First-principles data

PBEsol predicts that LuFe2CoC [P4/mmm] (in the ScFe2CoC lattice) has a DOS near E_F (about ±0.2 eV) of 0.885 states/eV per atom, a spin polarisation in the vicinity of the Fermi level of 1.90 %, a Voigt–Reuss–Hill shear modulus of 142.1 GPa, an E_Hill of 360.3 GPa, a stiffness matrix element C11 of 528.2 GPa and a stiffness matrix element C12 of 151.7 GPa.
MACE-MPA-0 (machine-learned potential) gives MgSiB4 [Cmmm] a heat of formation of 0.11 eV/atom.
PET-OMat-S (machine-learned potential) predicts that Pb2HgZnSe4 [Pm] has a volume per atom of 32.9 Å3/atom.
r2SCAN gives ZnZr4In5 [P4/mmm] a DOS near E_F (about ±0.2 eV) of 0.562 states/eV per atom.
r2SCAN gives TiNb3CN3 [P3m1] (under biaxial strain of +1.6% in the (0001) plane, other dimensions fixed) a DOS near E_F (about ±0.2 eV) of 0.441 states/eV per atom, a strain energy per atom of 9.414 meV atom⁻¹ and a mean biaxial stress (tension positive) of 8.742 GPa.
PBEsol gives In7AlSb8 [Amm2] (-1% uniaxial strain along [010]) a calculated bandgap energy of 0.00 eV.
optPBE-vdW predicts that Na2PtS2 [Immm] (under uniaxial strain of +0.8% in the [010] direction) has a calculated lowest direct bandgap of 1.435 eV.
LDA predicts that PbGe2Cl6 [C2/m] (ε = -3% along [100], all other strain components zero) has a calculated bandgap energy of 2.53 eV.
PET-OMat-S (machine-learned potential) predicts that NbNi2Al [P4/mmm] has a lowest zone-centre optic mode frequency (negative when imaginary) of 156.1 1/cm.
r2SCAN gives LiNbIrAl [P-42m] (under biaxial strain of +1.6% in the (100) plane, other dimensions fixed) a DOS near E_F (about ±0.4 eV) of 0.200 states/eV per atom, a strain energy per atom of 8.532 meV atom⁻¹ and a mean biaxial stress (tension positive) of 5.596 GPa.
AM05 gives RbScTe2 [R-3m] a lowest zone-centre optic mode frequency (negative when imaginary) of 64.10 1/cm.
HSE06 predicts that Ti5Ru3 [P4/mmm] (+1.6% isotropic strain within the (100) plane) has a calculated bandgap energy of 0.00 eV.
SevenNet-0 (machine-learned potential) gives Na4CdAs2 [R-3m] (+1.2% isotropic strain within the (0001) plane) a strain energy per atom of 0.823 meV atom⁻¹ and a mean biaxial stress (tension positive) of 0.371 GPa.
rMS-RPBEl gives arsenic monoxide [C2/c] (at a pressure of 3 GPa) a m_e* of 0.77 m₀.
PET-MAD-S 1.6 (machine-learned potential) predicts that Au8Ba2Bi3Sb [Pm] (remark: doubtful: it relaxed to a cell whose proportions differ from the given one's by over 8%) has a K_0 of 50 GPa.
PBEsol predicts that Sr2PtAuZn12 [I4/mmm] has a heat of formation of -0.20 eV/atom.